Computed values

According to G0W0@ωB97X-D3(BJ)//ωB97X-D3(BJ), gaseous Ni(PF3) (name: (trifluorophosphine)nickel) (remark: not checked against measurements) has a binding energy of occupied level 1, counted from the highest, with levels of like energy grouped of 7.5 eV, a binding energy of occupied level 2, counted from the highest, with levels of like energy grouped of 7.6 eV, a binding energy of occupied level 3, counted from the highest, with levels of like energy grouped of 8.1 eV, a binding energy of occupied level 4, counted from the highest, with levels of like energy grouped of 13.0 eV, a binding energy of occupied level 5, counted from the highest, with levels of like energy grouped of 15.3 eV and a binding energy of occupied level 6, counted from the highest, with levels of like energy grouped of 15.7 eV.
At the optB88-vdW on rev-vdW-DF2 geometries level, an ordered monolayer of the carboxylic acid C5H10O2 (R-COOH → RCOO* + ½ H2, R = butyl) on pristine Pd(111) (molecules packed at 4.36 per nm², 2 to a cell) (remark: not checked against measurements; r2SCAN+rVV10's magnetism here may be an artefact) shows an average reaction energy per adsorbate (uncoated surface and gas as reference, negative = favourable) of -0.86 eV.
At the DFT-r2SCAN level, interstitial I (I_i) diffusion in nickel monosilicide (No. 62) (kick-out ground state (I substituting for Si, the Si ejected), highest-energy transition state for diffusion along [010], 5 Ni and 4 Si neighbours of I, both Ni and Si atoms pushed off their sites) shows a minimum I-Ni distance of 2.34 Å, a minimum I-Si distance of 2.62 Å, an off-center displacement of I from the vacancy at the nearest ideal Si site of 0.72 Å and a distance from I to the nearest Ni vacancy of 1.6 Å.
According to DFT-HSE06, an N dangling bond (backed by two Si) with Se in place of the N near the interface of Si4O5N2 on Si(001) (3.7 Å into the amorphous Si4O5N2 from interface 2) (remark: one site in one model) has a spin-only total magnetic moment of the supercell, charge state 0 of 0.00 Bohr magnetons, a length of the shortest bond formed by the Se atom, with Si, charge state 0 of 2.223 Å and a q_IAO(Se), charge state 0 of -0.34 e.
At the PBEsol ΔSCF on HSE06 geometries level, an O atom (bonded to 1 B at 1.33 Å and 1 Si at 1.66 Å with an angle of 136°; bonded to the added B; 0.2 Å into the Si0.75Ge0.25 from the Si0.75Ge0.25/SiO2 interface at the channel's lower face) at a Si dangling bond (backed by two Ge and one O) with B in place of the Si (charge 0; 0.9 Å into the Si0.75Ge0.25 from the Si0.75Ge0.25/SiO2 interface at the channel's lower face) in a stack of HfO2/SiO2/Si0.75Ge0.25(001) (channel strained to Si) (remark: atoms' shifts narrowly missed their lab check; one small model of the interface; the alloy is an ordered stand-in; includes this model's interface dipole) shows an O 1s XPS chemical shift from the mean line inside the amorphous SiO2 on the top face of the channel in the defect-free stack of -0.63 eV, an initial-state part of the O 1s CLS referenced to the defect-free amorphous SiO2 mean line on the channel's upper face of 0.47 eV and a final-state (core-hole screening) term of the O 1s binding-energy shift relative to the average line in the amorphous SiO2 on the channel's top face without the defect of -1.10 eV.
According to PBEsol on HSE06 geometries, the V_Hf–P_Si pair in hafnon (hafnium(IV) silicate) (charge 0, spin 1/2, about C1 symmetry, nucleus: Hf with 8 O at 2.10 to 2.27 Å, 4.55 Å from the atom with the most spin) (remark: this charge is never the stable one; the isotropic part lacks core polarization) has a ¹⁷⁷Hf Fermi contact hyperfine interaction of -1.66 MHz and a dipolar ¹⁷⁷Hf hyperfine coupling constant T (A∥ = a_iso + 2T) of -0.06 MHz.
At the PBEsol on rescaled r2SCAN geometries level, the bound N–vacancy pair, with the vacancy on the Al site, in Ni2Al3 (No. 164) (energetically preferred Al site, 4 Al in the coordination shell of N, a single Ni transferred to the Al sublattice from its normal position) (remark: not checked against measurements; the lowest interstitial has a host atom off its site, which may take a high barrier to reach; in the undisturbed crystal it would dissolve less, bind to vacancies more strongly and perhaps move faster; includes the vacancy's move to another kind of site) shows a binding energy E_b between the vacancy and the N interstitial (zero-point vibrations omitted, positive if binding is favourable) of 1.03 eV and a N–vacancy binding energy (relative to interstitial N, positive for attraction, with r2SCAN ZPE correction) of 1.02 eV.
According to r2SCAN with semicore states, a Zn atom (bonded to 5 O at 2.00 to 2.21 Å) in amorphous ternary oxide containing gallium and zinc in a mole ratio of 1 to 5 (defect-free quenched configuration #3) (remark: such values missed their lab check; a learned potential made the glass) has a QCC C_Q for Zn-67 of 16.6 MHz.
According to r2SCAN+rVV10, the reaction Pd* + 2 Cl* + HNMe2(g) → Pd vacancy + PdCl(NMe2)(g) + HCl(g) at a top Pd atom (originally bonded to 4 Cl) on α-PdCl2(110) surface (surface area of 1.55 nm² per cell) (remark: this method missed its lab check on which materials etch; another spin state is close in energy) has an overall energy of reaction per atom etched of 5.34 eV.
According to DFT-r2SCAN, the Si_In–Si_In pair in bixbyite diindium trioxide (charge +2, C1 symmetry, local vibrational mode: the 2nd highest of 8 found about its light atoms, mainly a stretch of O-Si) (remark: further local modes may be missing) has an angle of the motion from a ⟨110⟩ direction for the defect's Si with the longer distance to its nearest O of 21 deg.
At the r2SCAN+rVV10 level, MeCpPtMe3/Al(111) (clean surface) (not dissociated, surface concentration 0.91E14 cm-2) (remark: this method missed its lab check; at best metastable, as a reacted form is lower in r2SCAN+rVV10) shows an adsorption energy, negative when adsorption is favourable of -0.61 eV.
At the r2SCAN+rVV10 level, the band of the O-H stretch of weakly hydrogen-bonded OH bonded to Ga (one mode per cell) at the reacting site before the step O-GaMe2* + H2O → O-GaMe(OH)* + CH4 (earlier: GaMe3 binds at O-H and loses Me as CH4) on amorphous InGaZnO4 with 6.9 OH/nm² (in-plane cell area of 1.2 nm²) (remark: such values missed their lab check in r2SCAN+rVV10; one small patch, and a learned potential made the glass; rough for a hydrogen-bonded group) shows a Morse estimate of the anharmonic vibrational wave number of 3502 cm-1.
According to harmonic transition-state theory on optB88-vdW//rev-vdW-DF2, HI* + F* → HF* + I* on Ir(111) (13.6 F/nm² precoverage) (in-plane cell area 1.03 nm²) (remark: the same calculation in rev-vdW-DF2 missed its lab check on clean surfaces' barriers; an adsorbed state may be short-lived; the path may rise further; only an estimate, as no saddle converged; may be too fast, as any rise to the separated fragments isn't counted) has a log10 of the forward rate constant in s⁻¹ at 200 °C, per site at unit coverages of 13.0, a log10 of the forward rate constant in s⁻¹ at 300 °C, per site at unit coverages of 13.1 and a log10 of the forward rate constant in s⁻¹ at 400 °C, per site at unit coverages of 13.1.
At the HSE06 on r2SCAN geometries level, BAs (F-43m) with C on 1.56% of the B sites (5.7×10²⁰ cm⁻³) (periodic array of neutral dopants, at the undoped r2SCAN lattice, no spin-orbit coupling) (remark: this method missed its lab check) shows an electron optical mass (pristine host, rigid-band model, same carrier concentration) of 0.325 m_0 and a bare plasma frequency ω_p of the pristine host under rigid-band n-type doping to the same carrier density of 1.56 eV.
At the rev-vdW-DF2//r2SCAN+rVV10 level, the etch step (*Ge)GeCl3 → *GeCl + GeCl2(g) (GeCl2 leaving) on H-terminated Ge(111) (one H per surface Ge atom) (simulation cell of 1.25 nm²) (remark: r2SCAN+rVV10 missed its lab check on barriers) shows an energy barrier of 0.90 eV, a ΔE‡_rev (adsorbed products → TS) of 0.57 eV and an overall energy barrier (largest increase from any state to a subsequent one, including desorption) of 0.90 eV.
According to DFT-r2SCAN, Y at the Σ11 (332)[1-10] symmetric tilt grain boundary in bcc Mo (solute at the Mo site with the most free volume, 1 atom per 0.93 nm²) (remark: this method missed its lab check) has an impurity segregation energy with respect to the substitutional position in bulk Mo (negative = attractive) of -1.52 eV.
At the DFT-r2SCAN level, an O atom (bonded to 4 In; to 5 In without the defect; 3.66 Å from the defect) at an O vacancy holding one H (charge +1; as H on metal; the missing O was bonded to 3 In and 1 Ga; nearest metals In at 2.5 Å, In at 2.5 Å, In at 2.7 Å, Ga at 2.7 Å and In at 3.0 Å) in amorphous ternary oxide containing indium and gallium in a mole ratio of 1 to 1 (remark: such values missed their lab check; a learned potential made the glass; includes a lasting rearrangement of the glass) shows a ¹⁷O quadrupolar coupling constant C_Q of -1.67 MHz and a η_Q of 0.71.
According to RPBE, Mn_2/β-Mo2N(001) (bare surface) (most stable structure located, not reacted with the substrate) (remark: the same calculation in r2SCAN+rVV10 missed its lab check) has an E_b/n relative to isolated adatoms (positive = attractive) of 0.09 eV, a detachment energy of one atom to an isolated adatom of 0.18 eV and an energy released per atom on forming the adsorbed cluster from free gas-phase atoms (positive if exothermic) of 2.36 eV.
According to HSE06 on r2SCAN geometries, a metal with a share of the trapped electrons at interstitial H (charge -1; with two electrons trapped on metals) in amorphous In-Ga-Zn oxide (In:Ga:Zn = 2:1:3) (remark: such values missed their lab check, which had only other elements; a learned potential made the glass; some sites may ionize in a larger cell; some sites aren't minima in HSE06; most sites include a lasting rearrangement of the glass; most sites are probably less stable than at charge +1) has a mean absolute ¹¹⁵In NQCC (C_Q) for the 7 sites with 5 O in the first coordination shell of 335 MHz.
According to DD-PBE0 on HSE06 geometries, the Sc_Zr–Ga_Zr pair in monoclinic zirconium(IV) oxide (No. 14) (charge -1, spin 1/2, about C1 symmetry, nucleus: Zr with 7 O at 2.05 to 2.29 Å, 4.75 Å from the atom with the most spin) (remark: this charge is never the stable one; the isotropic part is numerically unsure by about 3 MHz; the isotropic part lacks core polarization) has a ⁹¹Zr isotropic hyperfine coupling constant of -0.64 MHz.
According to DFT-PBEsol, the band of the symmetric Si-C stretch of CH3 bonded to Si and W (one mode per cell) at the reacting site after the step SiMe3(NMe2) → SiMe3* + NMe2* on bare W(110) (1.1 nm² cell) (remark: not checked against measurements; the product may have lower forms) has an absolute IR intensity A per cell (E-field perpendicular to the surface) of 2.6 km/mol.
According to PBEsol on r2SCAN geometries, Ni_Ir in iridium monosilicide (No. 62) (Δμ_i ≤ 0 and vacancy E_f ≥ 0 as the only bounds on the rich limits, no limits from other compounds) (remark: not checked against measurements) has a defect formation energy of dissolved Ni, Ir-rich chemical potentials, bulk Ni reference of 0.03 eV and a defect formation energy of dissolved Ni, Si-rich chemical potentials, bulk Ni reference of -1.42 eV.
At the r2SCAN+rVV10 on rescaled rev-vdW-DF2 geometries level, inward diffusion of H at the Al/Ru-terminated RuAl(110) surface (1.3 H atoms/nm², from its most stable site on the surface to that up to 2.15 Å deep) (remark: not checked against measurements; the slab may have a lower magnetic state) shows an energy barrier for the entire pathway, neglecting zero-point vibrational energy of 1.10 eV.
According to r2SCAN+rVV10, a shorted MFM stack of RuAl(110)/o-Hf0.5Zr0.5O2(001) (Pca21)/RuAl(110) (8 cation planes thick, ordered alloy, CsCl-type RuAl strained to fit the film, abrupt single-domain model, polarization counted from cubic fluorite, with 1/2 O removed and 1/2 N added for each outermost cation at its top interface, polarized toward the top interface, at the interface that the polarization points away from) (remark: not checked against measurements) has an areal density of contacts between oxygen in the film and aluminum in the electrode of 7.6 per nm², a d_min(O_film–Al_electrode) of 1.82 Å, an average length of interfacial contacts between O atoms of the film and Al atoms of the electrode of 1.86 Å, an areal density of contacts between oxygen in the film and ruthenium in the electrode of 11.4 per nm², a d_min(O_film–Ru_electrode) of 2.14 Å and an average length of interfacial contacts between O atoms of the film and Ru atoms of the electrode of 2.22 Å.